With r2SCAN-D4//ωB97X-D3(BJ), we obtain for the capture of a free electron by vapor-phase ScCl₃(AsH₃) with dissociation to ScCl₃⁻ + AsH₃ (remark: not checked against measurements) a thermochemical threshold Eth(0 K) of -1.06 eV.
Calculations on the reaction Ta(N(CH3)2)3(NH3)* → Ta(N(CH3)2)3* + NH3* on N-terminated ε-TaN(10-11) with harmonic transition-state theory on r2SCAN+rVV10//rev-vdW-DF2 (remark: the same calculation in rev-vdW-DF2 missed its lab check on barriers) yield a base-10 logarithm of the forward reaction rate constant in s⁻¹ at 200 °C of 7.2, a base-10 logarithm of the forward reaction rate constant in s⁻¹ at 300 °C of 8.4, a base-10 logarithm of the forward reaction rate constant in s⁻¹ at 400 °C of 9.3 and a log10 of the reverse rate coefficient in s⁻¹ per surface site at 300 °C, for unit coverages of the reacting species of -2.8.
With ωB97M-V/SMD//B3LYP-D4, we obtain for the aqueous cleavage of the Si-O bond of SiF2-O in the ring SiF2O(SiH2O) (a cluster model of strained SiO2) by F⁻ (3 further explicit waters, etchant at 1 mol/L, associative path) (remark: this method missed its lab check; the change with temperature is unreliable; rough, as its top isn't a saddle) a largest free energy barrier at 80 °C measured from the reactants or any preceding minimum of 48.7 kJ mol⁻¹ and a log10 of the per-bond transition state theory rate in s⁻¹ at 80 °C in 1 M etchant of 5.7.
Calculations on gaseous NbO(NH2)⁻ (quartet, anion of: amidooxoniobium) with r2SCAN-D4//ωB97X-D3(BJ) (remark: the doublet is spin-contaminated, so the true gap may differ much; a ground state's spin is unsure) yield a change in electronic energy from quartet to doublet of 0.15 eV.
With HSE06 on r2SCAN geometries, we obtain for an O atom (neighbours Ga at 1.85 Å (which has 4 O), Ga at 1.85 Å (4 O), Ga at 2.05 Å (4 O); 2.84 Å from the defect) at an O vacancy (charge +1; the missing O was bonded to 3 Ga; nearest metals Ga at 1.8 Å, Ga at 1.9 Å, Ga at 2.6 Å, Ga at 3.1 Å and Ga at 3.5 Å) in glassy Ga₂O₃ (remark: not checked against measurements; a learned potential made the glass; this form is never the stable one in HSE06) an isotropic component of the ¹⁷O hyperfine tensor of -91.0 MHz, a smallest-magnitude ¹⁷O A-tensor principal component of -81.0 MHz, an intermediate-magnitude principal component of the oxygen-17 hyperfine interaction of -81.0 MHz and a largest-magnitude principal value of the ¹⁷O hyperfine tensor of -111 MHz.
With DFT-LDA, we obtain for tetragonal (P42/nmc) Hf₀.₅Zr₀.₅O₂:La with La at a cation-site fraction of 6.25% and compensating V_O at an O-site fraction of 1.56% (film constrained in plane to the (001) net of the polar phase, biaxially strained by -2%, own lowest-energy orientation, alloy modeled by one Hf₁₅Zr₁₅La₂O₆₃ SQS) (remark: not checked against measurements) a mean optical dielectric constant of 5.38.
Calculations on a Caᵢ center in diamond cubic elemental silicon [Fd3̄m, No. 227] (charge +1, spin 1/2, about C3v symmetry, nucleus: Ca with 10 Si at 2.55 to 2.83 Å, part of the defect and with the most spin) with PBEsol on HSE06 geometries (remark: probably depends on the cell's size; the isotropic part lacks core polarization) yield an isotropic ⁴³Ca hyperfine coupling a of -0.28 MHz and an axial ⁴³Ca hyperfine coupling b (A∥ = a + 2b) of -0.35 MHz.
Calculations on the Al adatom on the Al/Hf-terminated (001) surface of CrB-type HfAl (ideal truncation of the bulk crystal) with r2SCAN meta-GGA (remark: not checked against measurements; uses lower magnetic states in which it wasn't relaxed; this ideal face wouldn't be stable in equilibrium) yield a Vineyard prefactor for hopping along [100] of 12 THz and an absolute value of the imaginary vibrational frequency at the transition state, along [100] of 2.8 THz.